Compound; Symmetry; Case; Theory; Remark; DOS near E_F (about ±0.2 eV) [states/eV per atom]; Spin polarisation of the electronic states near the Fermi level [%]; Maximum local spin moment [μB]
AlMnCrTi(110); F4̄3m, No. 216; thickness t = 4.2 Å; r2SCAN meta-GGA; doubtful; 0.641; -18.81; 3.481